Computed values

compound & symmetry & functional & elastic tensor component C44 [GPa] & Poisson's ratio ν_H in the Hill approximation & aggregate compressional wave velocity V_P [km/s] & aggregate shear-wave velocity V_S [km/s] & θ_D from elastic constants [K] \\
\hline
BaAg2SiSe4 & I-42m & PET-MAD-S 1.6 (machine-learned potential) & 15.18 & 0.345 & 3.391 & 1.649 & 185.6 \\